Computed values

Formula; Space group; Theory; Result
PdCuAu4; C2/m; r²SCAN; mean interband ε2 from 800 to 2500 nm 19
LaFe2Ga3; Cmcm; r²SCAN; energy of formation -0.37 eV per atom
Sc3Pd12Sn; P4/mmm; r²SCAN; "absorption of a small sphere in water (400 to 700 nm) 10 μm²/μm³; absorption of a small sphere in water (700 to 1350 nm) 4.7 μm²/μm³"
Rb2UBr2Cl4; C2/m; r2SCAN+U; "other spins edge below the valence band top 1.27 eV; other spins edge above the conduction band bottom 0.93 eV"